Calculated properties

Calculations on trigonal Ge3Te2Se (P3m1) with r2SCAN and r2SCAN+rVV10 yield a highest polar longitudinal frequency of 193 cm-1. With r2SCAN and r2SCAN+rVV10, we obtain for rhombohedral TeSe2 (R-3m) a highest polar longitudinal frequency of 226 cm-1. Calculations on KHAs2O6 (P21/c) with r2SCAN yield a highest polar longitudinal frequency of 3266 cm-1. With r2SCAN+U+rVV10 and HSE06, we obtain for triclinic V2Te2O7F2 (P-1) a highest polar longitudinal frequency of 1028 cm-1. Calculations on monoclinic Zn2MgSe3 (Cc) with r2SCAN yield a highest polar longitudinal frequency of 316 cm-1. Calculations on orthorhombic Mo3Lu2O12 (Pbcn) with r2SCAN yield a highest polar longitudinal frequency of 996 cm-1. With r2SCAN, we obtain for TaVO5 (P21/c) a highest polar longitudinal frequency of 1070 cm-1. With r2SCAN and r2SCAN+rVV10, we obtain for CaSn2S5 (Pmmn) a highest polar longitudinal frequency of 427 cm-1. Calculations on Sc3RhS6 (R-3) with r2SCAN yield a highest polar longitudinal frequency of 375 cm-1. Calculations on monoclinic BiNdBa2O6 (C2/m) with r2SCAN yield a highest polar longitudinal frequency of 634 cm-1. With r2SCAN and r2SCAN+rVV10, we obtain for tetragonal In2AgPSe2 (I-4m2) a highest polar longitudinal frequency of 329 cm-1. Calculations on Ca2NbWO6 (P21/c) with r2SCAN+U and HSE06 yield a highest polar longitudinal frequency of 687 cm-1. With r2SCAN and HSE06, we obtain for Eu2Sn2O7 (Fd-3m) a highest polar longitudinal frequency of 676 cm-1. Calculations on triclinic CuK6Si2O8 (P-1) with r2SCAN and HSE06 yield a highest polar longitudinal frequency of 993 cm-1. Calculations on orthorhombic Sb4Se3S3 (Pmc21) with r2SCAN and r2SCAN+rVV10 yield a highest polar longitudinal frequency of 312 cm-1. Calculations on orthorhombic V2SrO6 (Pnma) with r2SCAN yield a highest polar longitudinal frequency of 1058 cm-1. With r2SCAN and r2SCAN+rVV10, we obtain for rhombohedral HgMgTe2 (R3m) a highest polar longitudinal frequency of 271 cm-1. Calculations on Sr2Al(CO3)F5 (P21/c) with r2SCAN yield a highest polar longitudinal frequency of 1543 cm-1. Calculations on tetragonal Cu2YLaO2Te2 (P4mm) with r2SCAN yield a highest polar longitudinal frequency of 527 cm-1. Calculations on monoclinic BiBr3 (C2/m) with r2SCAN and r2SCAN+rVV10 yield a highest polar longitudinal frequency of 186 cm-1. With r2SCAN and r2SCAN+rVV10, we obtain for cubic Sc5CuTe8 (F-43m) a highest polar longitudinal frequency of 262 cm-1. With r2SCAN and r2SCAN+rVV10, we obtain for triclinic AgBSe2 (P-1) a highest polar longitudinal frequency of 806 cm-1. Calculations on monoclinic ZrYO3 (C2) with r2SCAN yield a highest polar longitudinal frequency of 631 cm-1. With r2SCAN, we obtain for tetragonal BeHgSe2 (P-4m2) a highest polar longitudinal frequency of 503 cm-1.